Calculated properties

Ta₆Rh₅Ir (Immm), iridium-193 Mössbauer spectra by r²SCAN → iridium isomer shift referenced to metallic iridium 1.24 mm/s
Mg₃TiIr₂ (Fd3̄m), iridium-193 Mössbauer spectra by r²SCAN → iridium isomer shift referenced to metallic iridium 1.00 mm/s
AgPb₂IrO₆ (R3), iridium-193 Mössbauer spectra by r²SCAN → iridium isomer shift referenced to metallic iridium 0.22 mm/s
Y₂IrTe (R3m), iridium-193 Mössbauer spectra by r2SCAN+rVV10 → iridium isomer shift referenced to metallic iridium 3.13 mm/s
Ba₄IrAu (I4/mcm), iridium-193 Mössbauer spectra by r²SCAN → iridium isomer shift referenced to metallic iridium 2.37 mm/s
Ti₅Co₄Ir (P4/mmm), iridium-193 Mössbauer spectra by r²SCAN → iridium isomer shift referenced to metallic iridium 1.37 mm/s
IrPSe (Pbca), iridium-193 Mössbauer spectra by r²SCAN → iridium isomer shift referenced to metallic iridium 0.04 mm/s
CoIrPt (I4mm), iridium-193 Mössbauer spectra by r²SCAN → iridium isomer shift referenced to metallic iridium 0.14 mm/s
ScIrGa (Pnma), iridium-193 Mössbauer spectra by r²SCAN → iridium isomer shift referenced to metallic iridium 1.36 mm/s
Ir₂S₃ (iridium(III) sulfide) (R3̄c), iridium-193 Mössbauer spectra by r²SCAN → iridium isomer shift referenced to metallic iridium -0.61 mm/s
CoIrSi (P4/nmm), 193Ir Mössbauer spectrum by r²SCAN → iridium isomer shift referenced to metallic iridium -0.85 mm/s
MoCo2Ir (Cmcm), 193Ir Mössbauer spectrum by r²SCAN → iridium isomer shift referenced to metallic iridium 1.39 mm/s
Ni₂IrCu₂Zn₂ (C2/m), iridium-193 Mössbauer spectra by r²SCAN → iridium isomer shift referenced to metallic iridium 0.12 mm/s
HfZrIrPd (F4̄3m), iridium-193 Mössbauer spectra by r²SCAN → iridium isomer shift referenced to metallic iridium 2.11 mm/s, quadrupolar splitting for Ir 0.00 mm/s
Mg₂Ir₂Ge (P4/mbm), iridium-193 Mössbauer spectra by r²SCAN → iridium isomer shift referenced to metallic iridium -0.07 mm/s
NbRuIrPt (Pmmm), iridium-193 Mössbauer spectra by r²SCAN → iridium isomer shift referenced to metallic iridium 0.68 mm/s